Simulation summary

We ran RPBE//r2SCAN+rVV10 on the reaction Hf* + 4 F* + 3 Hdmae(g) → Hf vacancy + HfF(dmae)3(g) + 3 HF(g) (dmae = 2-dimethylaminoethoxide) at a top Hf atom (originally bonded to 6 F) on HfF4(100) (1.52 nm² cell) (remark: r2SCAN+rVV10 missed its lab check on which materials etch) and found that its energy change of the overall reaction per etched atom is 2.42 eV.
We ran RPBE//r2SCAN+rVV10 on the reaction Ni* + 2 F* + 2 HNMe2(g) → Ni vacancy + Ni(NMe2)2(g) + 2 HF(g) at a top Ni atom (originally bonded to 5 F) on NiF2(110) (surface unit cell of 1.20 nm²) (remark: r2SCAN+rVV10 missed its lab check on which materials etch; its electronic state is in doubt) and found that its energy change of the overall reaction per etched atom is 2.98 eV.
When the reaction La* + 3 Cl* + CF3COOH(g) → La vacancy + LaCl2(CF3COO)(g) + HCl(g) at a top La atom (originally bonded to 8 Cl) on LaCl3(10-10) (surface unit cell of 1.96 nm²) is calculated with HSE06-D3(BJ)//r2SCAN+rVV10 (remark: r2SCAN+rVV10 missed its lab check on which materials etch), the energy change of the overall reaction per etched atom is 4.88 eV.
When the etch reaction MgF2(s) + 2 H2O(g) → Mg(OH)2(g) + 2 HF(g) of MgF2 bulk [P42/mnm] is calculated with rev-vdW-DF2//r2SCAN+rVV10 (remark: only r2SCAN+rVV10 has a lab check's verdict), the energy change of the overall reaction per etched atom is 5.18 eV.
We ran rev-vdW-DF2//r2SCAN+rVV10 on the etch reaction FeCl2(s) + pyridine(g) → FeCl2(py)(g) (py = pyridine) of FeCl2 bulk [C2/m] (remark: only r2SCAN+rVV10 has a lab check's verdict) and found that its energy change of the overall reaction per etched atom is 0.54 eV.
We ran RPBE//r2SCAN+rVV10 on the etch reaction CuCl(s) + HCOOH(g) → Cu(HCOO)(g) + HCl(g) of CuCl bulk [F-43m] (remark: only r2SCAN+rVV10 has a lab check's verdict) and found that its energy change of the overall reaction per etched atom is 2.12 eV.
When the reaction Sn* + 4 F* + THF(g) → Sn vacancy + SnF4(THF)(g) at a top Sn atom (originally bonded to 5 O and 1 F) on fluorinated rutile SnO2(110), with 9.3 F per nm² (1.29 nm² cell) is calculated with HSE06-D3(BJ)//r2SCAN+rVV10 (remark: not checked against measurements; sensitive to the slab's thickness), the energy change of the overall reaction per etched atom is 4.73 eV.
We ran rev-vdW-DF2//r2SCAN+rVV10 on the reaction Ca* + 2 F* + SiH4(g) → Ca vacancy + CaHF(g) + SiH3F(g) at a top Ca atom (originally bonded to 7 F) on CaF2(111) (surface unit cell of 1.52 nm²) (remark: r2SCAN+rVV10 missed its lab check on which materials etch) and found that its energy change of the overall reaction per etched atom is 7.05 eV.
When the etch reaction ZnCl2(s) + 2 H(Me2amd)(g) → Zn(Me2amd)2(g) + 2 HCl(g) (Me2amd = N,N'-dimethylacetamidinate) of ZnCl2 bulk [Pna21] is calculated with rev-vdW-DF2//r2SCAN+rVV10 (remark: only r2SCAN+rVV10 has a lab check's verdict), the energy change of the overall reaction per etched atom is 2.57 eV.
We ran RPBE//r2SCAN+rVV10 on the reaction Hf* + 4 Cl* + SMe2(g) → Hf vacancy + HfCl4(SMe2)(g) at a top Hf atom (originally bonded to 4 O and 3 Cl) on chlorinated m-HfO2(-111) with 9.2 Cl/nm² (surface unit cell of 1.31 nm²) (remark: not checked against measurements; includes the strain of a crowded layer; may include a rearrangement of the surface) and found that its energy change of the overall reaction per etched atom is -2.74 eV.
When the etch reaction ScF3(s) + 2 Hdmae(g) → ScF(dmae)2(g) + 2 HF(g) (dmae = 2-dimethylaminoethoxide) of ScF3 bulk [Pm-3m] is calculated with rev-vdW-DF2//r2SCAN+rVV10 (remark: only r2SCAN+rVV10 has a lab check's verdict), the energy change of the overall reaction per etched atom is 2.77 eV.
When the reaction Sr* + 2 F* + iPrOH(g) → Sr vacancy + SrF(OiPr)(g) + HF(g) at a top Sr atom (originally bonded to 7 F) on SrF2(111) (surface unit cell of 1.29 nm²) is calculated with ωB97M-V//r2SCAN+rVV10 (remark: r2SCAN+rVV10 missed its lab check on which materials etch), the energy change of the overall reaction per etched atom is 7.56 eV.
When the etch reaction BaF2(s) + CO(g) → BaF2(CO)(g) of BaF2 bulk [Fm-3m] is calculated with HSE06-D3(BJ)//r2SCAN+rVV10 (remark: only r2SCAN+rVV10 has a lab check's verdict), the energy change of the overall reaction per etched atom is 3.80 eV.
We ran HSE06-D3(BJ)//r2SCAN+rVV10 on the reaction Cu* + 2 Cl* + NH3(g) → Cu vacancy + CuCl(NH2)(g) + HCl(g) at a top Cu atom (originally bonded to 4 Cl) on CuCl2(001) (surface unit cell of 1.67 nm²) (remark: r2SCAN+rVV10 missed its lab check on which materials etch; a lower magnetic state may exist; its electronic state is in doubt) and found that its energy change of the overall reaction per etched atom is 4.25 eV.
When the reaction Zr* + 4 F* + 2 HI(g) → Zr vacancy + ZrF2I2(g) + 2 HF(g) at a top Zr atom (originally bonded to 6 F) on ZrF4 in the amorphous phase (surface unit cell of 1.39 nm²) is calculated with r2SCAN+rVV10 (remark: this method missed its lab check on which materials etch; one site of one small amorphous model), the energy change of the overall reaction per etched atom is 3.58 eV.
When the etch reaction MgCl2(s) + PF3(g) → MgCl2(PF3)(g) of MgCl2 bulk [R-3m] is calculated with HSE06-D3(BJ)//r2SCAN+rVV10 (remark: only r2SCAN+rVV10 has a lab check's verdict), the energy change of the overall reaction per etched atom is 2.44 eV.
We ran ωB97M-V//r2SCAN+rVV10 on the reaction Li* + F* + H2O(g) → Li vacancy + Li(OH)(g) + HF(g) at a top Li atom (originally bonded to 5 F) on LiF(100) (surface unit cell of 1.18 nm²) (remark: r2SCAN+rVV10 missed its lab check on which materials etch) and found that its energy change of the overall reaction per etched atom is 4.82 eV.
We ran ωB97M-V//r2SCAN+rVV10 on the reaction Y* + 3 F* + 2 CO(g) → Y vacancy + YF3(CO)2(g) at a top Y atom (originally bonded to 3 O and 3 F) on fluorinated (111)-oriented slab of bixbyite Y2O3 with 3.1 × 10¹⁴ fluorine atoms per cm² (surface unit cell of 1.94 nm²) (remark: not checked against measurements) and found that its energy change of the overall reaction per etched atom is 8.08 eV.
When the reaction Hf* + 4 F* + 2 iPrOH(g) → Hf vacancy + HfF2(OiPr)2(g) + 2 HF(g) at a top Hf atom (originally bonded to 6 F; already out on the surface, 6.3 Å from its lattice site) on fluorinated m-HfO2(-111) with 18.3 F/nm² (for a reconstructed variant of the surface, lateral cell area 1.31 nm²) is calculated with r2SCAN+rVV10 (remark: this method missed its lab check on which materials etch; the surface has many rebuilt forms, and lower ones may exist; the surface is metastable, as it has a lower form), the energy change of the overall reaction per etched atom is 3.34 eV.
When the etch reaction SnF4(s) + 3 CH3COOH(g) → SnF(CH3COO)3(g) + 3 HF(g) of bulk SnF4 [I4/mmm] is calculated with RPBE//r2SCAN+rVV10 (remark: only r2SCAN+rVV10 has a lab check's verdict), the energy change of the overall reaction per etched atom is 0.26 eV.
When the etch reaction 1/2 Al2O3(s) + 3 HCl(g) + PEt3(g) → AlCl3(PEt3)(g) + 1.5 H2O(g) of Al2O3 bulk [R-3c] is calculated with r2SCAN+rVV10, the energy change of the overall reaction per etched atom is -0.24 eV.
We ran r2SCAN+rVV10 on the reaction Ag* + Cl* + HI(g) → Ag vacancy + AgI(g) + HCl(g) at a top Ag atom (originally bonded to 4 Cl) on AgCl(100) (1.81 nm² cell) (remark: this method missed its lab check on which materials etch; the whole slab distorted, so it may not be the real surface) and found that its energy change of the overall reaction per etched atom is 2.45 eV.
When the reaction Al* + 3 F* + 3 SiBr4(g) → Al vacancy + AlBr3(g) + 3 SiFBr3(g) at a top Al atom (originally bonded to 6 F) on α-AlF3(01-12) at its sixfold-coordinated site (surface unit cell of 1.92 nm²) is calculated with ωB97M-V//r2SCAN+rVV10 (remark: r2SCAN+rVV10 missed its lab check on which materials etch), the energy change of the overall reaction per etched atom is 4.57 eV.
When the etch reaction InF3(s) + H2O(g) → InF2(OH)(g) + HF(g) of bulk InF3 [R-3c] is calculated with rev-vdW-DF2//r2SCAN+rVV10 (remark: only r2SCAN+rVV10 has a lab check's verdict), the energy change of the overall reaction per etched atom is 3.14 eV.
We ran HSE06-D3(BJ)//r2SCAN+rVV10 on the etch reaction PdCl2(s) + 2 H(Me2amd)(g) → Pd(Me2amd)2(g) + 2 HCl(g) (Me2amd = N,N'-dimethylacetamidinate) of PdCl2 bulk [Pnnm] (remark: only r2SCAN+rVV10 has a lab check's verdict) and found that its energy change of the overall reaction per etched atom is 2.27 eV.
When the reaction Ga* + 3 HCl(g) + 2 N2H4(g) → Ga vacancy holding 3 H + GaCl3(N2H4)2(g) at a top Ga atom (originally bonded to 3 O) on bare β-Ga2O3(010) (1.37 nm² cell) is calculated with ωB97M-V//r2SCAN+rVV10 (remark: not checked against measurements; the surface is metastable, as it has a lower form), the energy change of the overall reaction per etched atom is -6.25 eV.
We ran RPBE//r2SCAN+rVV10 on the reaction Hf* + 4 F* + 2 Sn(acac)2(g) → Hf vacancy + HfF2(acac)2(g) + 2 SnF(acac)(g) at a top Hf atom (originally bonded to 6 F) on amorphous HfOF2 (1.39 nm² cell) (remark: r2SCAN+rVV10 missed its lab check on which materials etch; one site of one small amorphous model) and found that its energy change of the overall reaction per etched atom is -0.19 eV.
When the reaction Zn* + 2 F* + en(g) → Zn vacancy + ZnF2(en)(g) (en = ethylenediamine) at a top Zn atom (originally bonded to 5 F) on ZnF2(110) (surface unit cell of 1.65 nm²) is calculated with RPBE//r2SCAN+rVV10 (remark: not checked against measurements), the energy change of the overall reaction per etched atom is 0.76 eV.
We ran ωB97M-V//r2SCAN+rVV10 on the etch reaction PbF2(s) + HCOOH(g) → PbF(HCOO)(g) + HF(g) of bulk PbF2 [Fm-3m] (remark: only r2SCAN+rVV10 has a lab check's verdict) and found that its energy change of the overall reaction per etched atom is 2.26 eV.
When the reaction Cd* + 2 F* + Sn(acac)2(g) → Cd vacancy + CdF(acac)(g) + SnF(acac)(g) at a top Cd atom (originally bonded to 7 F) on CdF2(111) (1.50 nm² cell) is calculated with RPBE//r2SCAN+rVV10 (remark: r2SCAN+rVV10 missed its lab check on which materials etch), the energy change of the overall reaction per etched atom is 1.72 eV.
We ran rev-vdW-DF2//r2SCAN+rVV10 on the reaction Ga* + 3 F* + 2 Hacac(g) → Ga vacancy + GaF(acac)2(g) + 2 HF(g) at a top Ga atom (originally bonded to 6 F) on sixfold-coordinated site on GaF3(01-12) (surface unit cell of 2.01 nm²) (remark: r2SCAN+rVV10 missed its lab check on which materials etch) and found that its energy change of the overall reaction per etched atom is 2.79 eV.
We ran r2SCAN+rVV10 on the reaction Fe* + 2 HCl(g) + 2 PMe3(g) → FeCl2(PMe3)2(g) + H2(g) at the added Fe atom (originally bonded to 4 Fe) on (110) surface of iron with one adatom (surface unit cell of 1.44 nm²) (remark: not checked against measurements) and found that its energy change of the overall reaction per etched atom is -2.80 eV.